First-principles data

| Compound | Case | Method | Remark | Initial-state O 1s binding-energy shift (relative to its element's mean in the defect-free film) [eV] | Initial-state O 1s binding-energy shift (relative to the same atom without the defect) [eV] |
|---|---|---|---|---|---|
| InGaZnO4 in the amorphous phase | O atom (bonded to 1 In, 1 Ga and 2 Zn; 2.65 Å from the defect) at an O vacancy (charge +2; the missing O was bonded to 1 In, 1 Ga and 2 Zn; nearest metals Zn at 1.9 Å, Ga at 2.4 Å, Zn at 2.5 Å, In at 2.6 Å and Ga at 3.4 Å) | DFT-r2SCAN | not checked against measurements; a learned potential made the glass; includes a lasting rearrangement of the glass; without the cell's charged background, about 0.2 eV higher per unit of positive charge; with the core hole its sign may differ | 0.19 | 0.05 |